When a Cl atom (in CH3AlCl; bonded to Al) of reacted AlMe2Cl (split into CH3AlCl2 (with Cl from the slab, on Cl) and CH3 (on Si)) on (2×1)-reconstructed Si0.5Ge0.5(100) with each dimer atom capped by a single Cl (surface coverage 0.82 nm⁻²) is calculated with r2SCAN on r2SCAN+rVV10 geometries (remark: one random arrangement of the alloy; other products may be lower), the Q_Bader of Cl (ground state) is -0.81 e, the net Bader charge of the core-ionized chlorine atom, core-hole charge included is 0.02 e and the Bader electron gain ΔN of the adsorbate in response to core ionization (overestimates the transferred charge) is 0.17. We ran r2SCAN on r2SCAN+rVV10 geometries on a Cl atom (in Cl3Hf; bonded to Hf, and to In of the surface) of reacted HfCl4 (split into Cl3Hf (on In and O) and Cl (on In)) on hydroxylated bixbyite In2O3(111) surface with 3.4 bridging OH groups per nm² (surface coverage 0.56 nm⁻²) (remark: other products may be lower) and found that its Q_Bader of Cl (ground state) is -0.66 e, its net Bader charge of the core-ionized chlorine atom, core-hole charge included is 0.04 e and its Bader electron gain ΔN of the adsorbate in response to core ionization (overestimates the transferred charge) is 0.25. We ran r2SCAN on r2SCAN+rVV10 geometries on a Cl atom (bonded to Si; one of 2 alike) of intact adsorbed SiCl2 on (0001)-oriented crystalline SiO2 (α-quartz) with 9.7 geminal surface hydroxyls per nm² (surface coverage 0.70 nm⁻²) and found that its Q_Bader of Cl (ground state) is -0.76 e, its net Bader charge of the core-ionized chlorine atom, core-hole charge included is 0.00 e, its Bader electron gain ΔN of the adsorbate in response to core ionization (overestimates the transferred charge) is 0.10 and its range of initial-state Cl 2p3/2 core-level shifts among like atoms (max − min) is 0.07 eV. When a Cl atom (bonded to Hf of the surface) of reacted SiMeCl3 (split into CH3Cl2Si (on O) and Cl (on Hf)) on amorphous HfO2 with 6.7 OH groups/nm² (surface coverage 0.84 nm⁻²) is calculated with r2SCAN on r2SCAN+rVV10 geometries (remark: one small patch, and a learned potential made the glass; other products may be lower), the Q_Bader of Cl (ground state) is -0.76 e, the net Bader charge of the core-ionized chlorine atom, core-hole charge included is 0.02 e and the Bader electron gain ΔN of the adsorbate in response to core ionization (overestimates the transferred charge) is 0.19. When a Cl atom (bonded to In of the surface) of reacted Si2Cl6 (split into Cl5Si2 (on P) and Cl (on In)) on bare InP(110) (coverage 0.68 per nm²) is calculated with r2SCAN on r2SCAN+rVV10 geometries (remark: other products may be lower), the Q_Bader of Cl (ground state) is -0.64 e, the net Bader charge of the core-ionized chlorine atom, core-hole charge included is 0.05 e and the Bader electron gain ΔN of the adsorbate in response to core ionization (overestimates the transferred charge) is 0.25. We ran r2SCAN on r2SCAN+rVV10 geometries on a Cl atom (bonded to Ti, and to Al of the surface; one of 2 alike) of intact adsorbed TiCl4 on (0001)-oriented AlN with three-quarters of a monolayer of fluorine atoms, referenced to the topmost aluminum layer (surface coverage 1.00 nm⁻²) (remark: the slab has an unscreened polarization field; a bond of the surface opens) and found that its Q_Bader of Cl (ground state) is -0.69 e, its net Bader charge of the core-ionized chlorine atom, core-hole charge included is 0.01 e and its Bader electron gain ΔN of the adsorbate in response to core ionization (overestimates the transferred charge) is 0.15. We ran r2SCAN on r2SCAN+rVV10 geometries on a Cl atom (in Cl4Ta; bonded to Ta) of the adsorbed product of the step O-H* + TaCl5 → O-TaCl4* + HCl on hydroxylated monoclinic ZrO2(-111), with 4.5 bridging OH per nm² (coverage 0.75 per nm²) (remark: the product may have lower forms) and found that its Q_Bader of Cl (ground state) is -0.57 e, its net Bader charge of the core-ionized chlorine atom, core-hole charge included is 0.10 e and its Bader electron gain ΔN of the adsorbate in response to core ionization (overestimates the transferred charge) is 0.29.